First-principles data

Crystal  Symmetry  System  Functional  Remark  Result
hexagonal lithium oxybromide  No. 194  -  r²SCAN  -  crystallographic density Dx 2.46 g/cm3; energy above the lowest-energy combination of other phases 135 meV atom⁻¹; cohesive energy of the solid 3.53 eV per atom
Ca2InOsO6  P21/c  -  r²SCAN  -  formation enthalpy -2.25 eV per atom
brownmillerite-type Sr2In2O5 (010)  -  -  r²SCAN  may be polar  specific surface energy 1.63 J m⁻²
CaCo4(TeO3)4Br2  C2/c  -  r2SCAN+U+rVV10  the magnetic order is undecided  magnetic moment per atom 0.00 Bohr magnetons per atom
orthorhombic ScVO3  No. 62  -  r2SCAN+U  -  formation enthalpy -3.20 eV per atom
Na3FeO3  P21/c  -  r2SCAN+U  -  magnetic moment per atom 0.00 Bohr magnetons per atom
BaVOF4  Fdd2  -  r2SCAN+U  -  crystallographic density Dx 4.65 g/cm3; energy above the lowest-energy combination of other phases 15 meV atom⁻¹
tetragonal Li2SrCl4  No. 82  -  diffusion Monte Carlo on cohesion (with LDA's fixed nodes, against r2SCAN)  -  DMC correction to the cohesive energy 0.06 eV per atom
rhombohedral yttrium nitrate  No. 146  -  GW (G0W0@HSE06)  -  computed energy band gap 8.78 eV
monoclinic PrEr3S6  No. 11  U: 5, valence: 3, element: Pr  r2SCAN+U, with Pr³⁺ and U = 5 eV  with that U on Pr alone  r2SCAN+U band gap including 4f electrons 1.25 eV
MgMnCo4  F-43m  -  r²SCAN  -  magnetic moment per atom 1.79 Bohr magnetons per atom
In2BiSe  I41/amd  (001) surface  r2SCAN+rVV10  -  specific surface energy 0.41 J m⁻²
rhombohedral Gd3InO6  No. 148  -  HSE06  -  computed minimum vertical gap between the valence and conduction bands 5.20 eV
FeB-type thorium monosilicide (102)  -  -  r²SCAN  -  work function 3.48 eV
tetragonal Ag2InGaTe4  No. 82  -  r²SCAN  -  average volume per atom 32.4 Å3/atom
monoclinic PbHg2O4  No. 12  -  r²SCAN  -  magnetic moment per atom 0.00 Bohr magnetons per atom